Ba2IBr3 (P-4m2, #115)
functional: AFQMC
E_coh: 4.000 eV/atom

HgZnSSe (Pmm2, #25)
functional: AFQMC
E_coh: 2.437 eV/atom